Computed values

With DFT (LDA), we obtain for Sn substituting for Y in YInSe2 (space group R-3m) (1 in 7) (remark: doubtful: it includes the strain energy of another functional's geometry) an energy of substitution of 3.8 eV.

With DFT-HSE06, we obtain for the (001) surface of LaCoO3 (space group Pnma) (10.8 Å film) (remark: doubtful) a CBM depth below vacuum of 5.6 eV.

With r2SCAN+SOC, we obtain for a neutral Ge monovacancy (VGe) in hexagonal Y3PtAl3Ge2 (space group #189) (supercell of 27 atoms) a density of states within about 0.4 eV of the Fermi energy of 0.370 states/eV per atom.

Calculations on Al substituting for Ga in D03 Fe3Ga (space group Fm-3m) (1 in 8) with r2SCAN+rVV10 yield an energy of substitution of -0.3 eV.

With DFT-r2SCAN, we obtain for monoclinic FeCo4Ni8 (space group #12) an enthalpy of formation of 0.0 eV per atom.

Calculations on a N substitutional on O (NO) (5-fold site) in cubic Ca6TiO8 (space group #225) (12.5% N doping) with MS-PBEl (remark: doubtful: the cells may be in different spin or electronic states, so their differences needn't come from the stated change) yield a highest spin magnetic moment among all atomic sites of 0.500 μ_B.

With rVV10, we obtain for the (010) surface of Sc5SeS5 (space group P-1) (16.4 Å film) (remark: doubtful: it includes the strain energy of another functional's geometry) a surface energy γ of 1.6 J/m².

Calculations on triclinic Fe4As4TeSe3 (space group #1) with DFT-r2SCAN yield a density of 7.505 g/cc, a mean distance to the closest neighbouring atom of 2.345 Å, a lattice parameter along the a axis of 5.924 Å, a b-axis length of 5.999 Å, a unit cell dimension c of 6.037 Å and an average bond length from Te to its 4 closest atoms of 2.525 Å.

Calculations on a free-standing 2D crystal of HfMoSn2Se8 with DFT-r2SCAN yield a work function φ of 5.7 eV.

Calculations on the tetragonal scheelite BiVO4 (101) surface (9.3-Å-thick slab) with PBEsol+U yield a CBM depth below vacuum of 3.3 eV.

Calculations on rhombohedral Pt3PdS8 (space group #166) with PET-MAD-S 1.6+D3(BJ) (machine-learned potential) yield a G_VRH of 27.26 GPa, a polycrystalline Young's modulus (Hill) of 70.89 GPa, an elastic stiffness coefficient c11 of 145.3 GPa, an elastic stiffness coefficient c12 of 56.01 GPa, an elastic stiffness coefficient c13 of 23.47 GPa and an elastic stiffness coefficient c33 of 75.98 GPa.

Calculations on the monoclinic Au2Cu3Al2 (001) surface (space group #12) (18.9-Å-thick slab) with DFT-r2SCAN yield a mean distance to the closest neighbouring atom of 2.563 Å, a separation of the film's two opposite outermost atomic planes of 17.43 Å and a shortest interatomic distance of 2.496 Å.